Simulation summary

GeNiSi (F-43m) / PBE / DOS near E_F (about ±0.2 eV) 0.341 states/eV per atom / Fermi-surface average of v_F 7.733 10⁵ m/s
ordered Sn0.5Ge0.3Si0.2 (Cm) / PBEsol (remark: doubtful) / DOS near E_F (about ±0.2 eV) 0.052 states/eV per atom
Mg2NbTe2 (P6_3/mmc) / optB88-vdW (remark: doubtful) / DOS near E_F (about ±0.2 eV) 1.605 states/eV per atom
InSb (Pmmn), -0.5% biaxial strain in the (100) plane / revPBE+D3(BJ) / DOS near E_F (about ±0.2 eV) 0.569 states/eV per atom / Fermi-surface average of v_F 8.246 10⁵ m/s / strain energy per atom 0.310 meV/atom / mean in-plane normal stress in the tension-positive convention -0.419 GPa